DFT results

According to DFT-PBEsol, the close-packed A-step edge (square microfacet) on the (111) face of Al3Sc (scandium trialuminide) (L12 structure, unreconstructed, one layer high, from the vicinal (223) surface with terraces 11.6 Å wide, lowest-energy edge termination in PBEsol at midway chemical potentials, whose least coordinated atom is Sc with 7 neighbours, with 0.33 more Sc atoms per period than the crystal and its terraces would have, for the Sc atom with 10 neighbours within 3.46 Å) has a displacement u_⊥ from the bulk lattice site (normal to the vicinal plane, positive outwards) of 0.08 angstrom, an average bond length change relative to bulk of 0.7 % and a centre of the occupied d band (ε_d − E_F) of -1.46 eV.

At the scalar-relativistic r2SCAN level, a pair of neutral Hf and Pb atoms in vacuum (best candidate found for the electronic ground state) shows an excitation energy from the lowest to the next electron configuration found at 0.5 Å of 0.18 eV, an excitation energy from the lowest to the next electron configuration found at 0.6 Å of 0.07 eV, an excitation energy from the lowest to the next electron configuration found at 0.7 Å of 0.54 eV, an excitation energy from the lowest to the next electron configuration found at 0.8 Å of 0.56 eV, an excitation energy from the lowest to the next electron configuration found at 0.9 Å of 0.63 eV and an excitation energy from the lowest to the next electron configuration found at 1 Å of 0.61 eV.

According to DFT (r2SCAN), an O atom (bonded to 2 In and 1 Ga; 3.24 Å from the defect) at interstitial H (charge -1; as a hydroxyl; nearest metals Zn at 2.2 Å, Ga at 2.4 Å, Ga at 2.6 Å, In at 2.7 Å and Ga at 3.1 Å) in amorphous InGaZnO4 (remark: such values missed their lab check; a learned potential made the glass; the structure isn't a minimum in HSE06; metals trap two of the electrons, and in HSE06 such forms are almost never as stable as charge +1; includes a lasting rearrangement of the glass) has a ¹⁷O quadrupolar coupling constant C_Q of 5.04 MHz and an EFG tensor asymmetry of 0.38.

At the HSE06 on r2SCAN geometries level, a Zn atom (bonded to 4 O at 1.86 to 2.28 Å) in amorphous oxide with a metal composition of In:Ga:Zn = 1:3:6 (quenched sample no. 1, free of defects) (remark: such values missed their lab check; a learned potential made the glass) shows a C_Q (e²qQ/h) of ⁶⁷Zn of 44.9 MHz.

At the r2SCAN+rVV10 level, the etch step *OH + *OH → *O + H2O(g) (H2O forming from OH and a neighbouring OH; once the site has reacted with 2 HF) on bare anatase TiO2(101) (1.16 nm² cell) (remark: not checked against measurements; other bonds change too; the initial surface may have a lower form) shows an energy change of the step to separated products, at the best site found of 1.00 eV.

At the HSE06 (relaxed in HSE06) level, N occupying the oxygen site in amorphous 1:2:1 In-Ga-Zn oxide (in place of an O atom that had two Ga neighbors at 1.84 and 1.87 Å and one Zn neighbor at 2.33 Å) (remark: a learned potential made the glass; not checked against measurements, and a related check on crystals missed; one site in one model) shows an effective electron–electron correlation energy U of 0.46 eV.

At the ωB97M-V//ωB97X-D3(BJ) level, the polar dissociation of an isolated GeF3 molecule to GeF2⁺ and F⁻ by electron impact (remark: not checked against measurements) shows a thermochemical threshold at 0 K of 10.97 eV.

At the B3LYP-D4/C-PCM level, the aqueous cleavage of the Si-O bond of Si(OSiH3)2(SiH3)-OSiH3 (a cluster model of silicon's native oxide) by HF with H3O⁺ (3 more waters included explicitly, 1 mol dm⁻³ etchant with its components already associated, proceeds associatively) (remark: this method missed its lab check) shows a Gibbs free energy increase at 25 °C between the two points that define the ωB97M-V barrier of 74.2 kJ mol⁻¹.

At the r2SCAN-D4//ωB97X-D3(BJ) level, dissociative ionization of gaseous Co(CO)4 to Co(CO)3⁺ + CO + 2e⁻ by electron impact (remark: not checked against measurements) shows a thermochemical threshold at 0 K of 9.37 eV.

According to hybrid DFT (HSE06), an O vacancy with added H near the interface of amorphous SiO2 on amorphous InGaZnO4 (model 2) (3.4 Å into the amorphous InGaZnO4 from interface 2) (remark: one site in one model; includes a wider rearrangement of the stack; a lower structure may be missing; the passivant doesn't stay bonded at the defect; its depth differs with its charge; not checked against measurements) has an energy released on binding a free H atom, with the Fermi level at the valence-band maximum of amorphous InGaZnO4 of 5.55 eV and a dissociation energy for release of a free H atom, E_F at midgap of a-InGaZnO4 of 4.24 eV.

According to DFT-PBEsol, wurtzite Al0.67Sc0.33N with Ge on 6.25% of the cation sites and compensating vacancies on 2.08% of the cation sites (stress-free, one quasi-random Al28Sc16Ge3N48 cell, single domain) (remark: not checked against measurements) has a stress-form piezoelectric constant (e33) of 2.69 C/m2, a stress-form piezoelectric constant (e31) of -0.58 C/m2, a stress-form piezoelectric constant (e15) of -0.25 C/m2 and a thin-film piezoelectric stress constant e31,f (clamped) of -2.38 C/m2.

At the optB88-vdW//rev-vdW-DF2 level, HCl(ads) on Ni(111) (remark: the same calculation in rev-vdW-DF2 missed its lab check on binding energies) shows a G_ads (harmonic), 10 Pa, 200 °C of 0.65 eV, a G_ads (harmonic), 10 Pa, 300 °C of 0.83 eV and a G_ads (harmonic), 10 Pa, 400 °C of 1.00 eV.